Task: estimate the RPBE result for Al diffusion along the Mo(110)/Ti-terminated TiN(111) coincidence interface (14:13 coincidence cell, rotation angle 0.8°, TiN strained by 0.2% and -2.7%) (remark: the same calculation in r2SCAN missed its lab check; an idealized interface; may depend on the cell's width).
Answer: barrier to aluminum migration by an interstitial or interstitialcy mechanism along [1̄11] 1.05 eV and barrier to aluminum migration by an interstitial or interstitialcy mechanism along [11̄2] 1.05 eV

Task: estimate the HSE06 hybrid DFT result for a regular N atom near the interface of nitrided SiO2 on the polar faces of 4H-SiC (1.0 Å into the 4H-SiC from interface 2, the C face, (000-1), of 4H-SiC against nitrided SiO2, total charge +1, reaction: H in a bond of the channel → H on the interface's N) (remark: one path at one site in one model; the reactants have a lower arrangement; not checked against measurements).
Answer: forward energy barrier 0.39 eV and energy change of the reaction (products minus reactants) -0.48 eV